First-principles data

With RPBE, we obtain for Mo at the Σ5 (001) twist grain boundary in fcc Ir (1.35 solute atoms per nm²) (remark: the same calculation in r2SCAN missed its lab check) a segregation energy from its most stable site in bulk Ir (negative if bound) (most stable site) of -0.18 eV.